We ran HISS on a neutral Na vacancy in NaLi4NBr2 in R-3m (32-atom cell) (remark: doubtful) and found that its total spin moment per cell is 0.000 μB and its largest on-site spin moment is 0.168 μB. When Zr substituting for In in Ni3In in P63/mmc (1 in 6) is calculated with hybrid DFT (HSE06) (remark: doubtful), the total spin moment per cell is 8.297 μB. When a substitutional selenium impurity at the lithium site in α-Li2O (1 of 16 replaced) is calculated with r²SCAN+rVV10, the total spin moment per cell is 1 μB and the largest on-site spin moment is 0.257 μB. When Bi substituting for Te in MgTe in Imm2 (under +0.5% of biaxial strain in the (110) plane, 1 in 16) is calculated with AM05, the total spin moment per cell is 1 μB and the largest on-site spin moment is 0.199 μB. We ran DFT-PBEsol on a substitutional chlorine impurity at the nitrogen site in zinc-blende GaN (1 of 16 replaced) (remark: doubtful) and found that its total spin moment per cell is 0.367 μB and its largest on-site spin moment is 0.017 μB. We ran DFT (r2SCAN) on Ti substituting for Mn in ZrMnIr in C2/m (1 in 12) (remark: doubtful) and found that its total spin moment per cell is 2.027 μB. When a neutral nitrogen-on-carbon antisite defect (3-fold site) in K3CuC4N4 in R3c, no. 161 (24-atom simulation cell) is calculated with r²SCAN+rVV10, the total spin moment per cell is 1 μB and the largest on-site spin moment is 0.195 μB. We ran r²SCAN+rVV10 on Sn substituting for P in Zn2MnPN4 in Fmm2 (1 in 4) (remark: doubtful) and found that its total spin moment per cell is 0.204 μB and its largest on-site spin moment is 3.659 μB. We ran DFT (r2SCAN) on a neutral Na vacancy (site 1 of 2) in Na2PbMnCl6 in R3 (30-atom cell) and found that its total spin moment per cell is 14 μB and its largest on-site spin moment is 4.566 μB. When a neutral K vacancy in CsKSb3 in Fmmm (30-atom cell) is calculated with DFT-PBEsol (remark: doubtful), the total spin moment per cell is 0.339 μB and the largest on-site spin moment is 0.022 μB. We ran DFT (r2SCAN) on a neutral As vacancy (8-fold site) in RbBe4As3 in P4/mmm (64-atom cell) and found that its total spin moment per cell is 1 μB and its largest on-site spin moment is 0.040 μB. We ran HLE17 on a substitutional titanium impurity at the vanadium site in Rb2LiVS4 in Fddd, no. 70 (1 of 4 replaced) (remark: doubtful) and found that its total spin moment per cell is 1 μB. When a neutral missing cadmium atom (site 4 of 6) in ordered Cd0.75Zn0.25S0.125Se0.875 in P3m1, no. 156 (48-atom simulation cell) is calculated with DFT-PBEsol (remark: doubtful), the total spin moment per cell is 0.276 μB and the largest on-site spin moment is 0.050 μB. We ran WC on a neutral interstitial fluorine atom in BaLa2S4 in Cmcm, no. 63 (28-atom simulation cell) (remark: doubtful) and found that its total spin moment per cell is 0.005 μB and its largest on-site spin moment is 0.001 μB. When a neutral Nb vacancy in NbOBr3 in P-421m (40-atom cell) is calculated with rVV10, the total spin moment per cell is 1 μB and the largest on-site spin moment is 0.374 μB. When a substitutional lead impurity at the bismuth site in BaSrBiSbO6 in R3, no. 146 (1 of 4 replaced) is calculated with DFT (LDA) (remark: doubtful), the total spin moment per cell is 0.001 μB and the largest on-site spin moment is 0.000 μB. When Ge substituting for P in CsNaPH in P3m1 (25% Ge) is calculated with DFT-PBEsol, the total spin moment per cell is 1 μB and the largest on-site spin moment is 0.062 μB. When Sn substituting for Fe in LiFeW2O8 in C2/c (1 in 4) is calculated with r²SCAN+rVV10 (remark: not the ground state), the total spin moment per cell is 14 μB and the largest on-site spin moment is 3.920 μB. When As substituting for O (2-fold site) in CuSiO3 in Pmma (1 in 24) is calculated with rVV10 (remark: not the ground state; doubtful: the moment doesn't fit the electron count, so bands are partly filled on this k-mesh), the total spin moment per cell is 8 μB and the largest on-site spin moment is 0.650 μB. We ran rVV10 on a neutral S vacancy (site 6 of 6) in HfZrPtS6 in P3m1 (36-atom cell) (remark: doubtful: the moment doesn't fit the electron count, so bands are partly filled on this k-mesh) and found that its total spin moment per cell is 1.831 μB and its largest on-site spin moment is 0.231 μB. When a neutral native nitrogen interstitial in Hf3N2O3 in Cmc2_1, no. 36 (32-atom simulation cell) is calculated with vdW-DF-cx, the total spin moment per cell is 1 μB and the largest on-site spin moment is 0.326 μB. We ran r²SCAN+rVV10 on a neutral missing cadmium atom in CdOsF6 in R-3, no. 148 (32-atom simulation cell) and found that its total spin moment per cell is 10 μB. We ran optB86b-vdW on a neutral Ga vacancy (6-fold site) in Mg2Ga3AlO8 in C2/m (28-atom cell) and found that its total spin moment per cell is 3.001 μB and its largest on-site spin moment is 0.481 μB. When a substitutional bromine impurity at the tellurium site (next to 3 In, 2 Pb and 1 Th) in ThIn2PbTe4 in P2/m, no. 10 (1 of 16 replaced) is calculated with DFT (r2SCAN) (remark: doubtful: the moment doesn't fit the electron count, so bands are partly filled on this k-mesh), the total spin moment per cell is 0.833 μB and the largest on-site spin moment is 0.140 μB. We ran BEEF-vdW on Sn substituting for Sb in Fr3K2AgSb2 in R-3m (1 in 8) and found that its total spin moment per cell is 1 μB and its largest on-site spin moment is 0.219 μB. When a substitutional copper impurity at the silicon site in orthorhombic SiSe2 (1 of 12 replaced) is calculated with vdW-DF2, the total spin moment per cell is 0.998 μB and the largest on-site spin moment is 0.160 μB. We ran rVV10 on Cu substituting for Sn in 4H-SnS2 in P63mc (1 in 8) (remark: doubtful: the moment doesn't fit the electron count, so bands are partly filled on this k-mesh) and found that its total spin moment per cell is 0.814 μB and its largest on-site spin moment is 0.169 μB. We ran DFT (r2SCAN) on a neutral Al vacancy (site 2 of 4) in ScAl2N3 in P3m1 (48-atom cell) and found that its total spin moment per cell is 3 μB and its largest on-site spin moment is 0.633 μB. We ran mBEEF on a neutral missing calcium atom (site 2 of 2) in Ca4MgS5 in Immm, no. 71 (30-atom simulation cell) (remark: doubtful: the moment doesn't fit the electron count, so bands are partly filled on this k-mesh) and found that its total spin moment per cell is 1.231 μB and its largest on-site spin moment is 0.173 μB. We ran DFT-PBEsol on Ir substituting for Si in ε-FeSi in P213 (12.5% Ir) (remark: doubtful: the moment doesn't fit the electron count, so bands are partly filled on this k-mesh) and found that its total spin moment per cell is 7.567 μB and its largest on-site spin moment is 1.538 μB. When a substitutional tin impurity at the bismuth site in hexagonal K3Bi in P6_3/mmc, no. 194 (1 of 6 replaced) is calculated with DFT (r2SCAN), the total spin moment per cell is 1.093 μB. When a substitutional chromium impurity at the aluminum site (6-fold site) in theta-Al2O3 in C2/m, no. 12 (1 of 12 replaced) is calculated with GAM, the total spin moment per cell is 3 μB.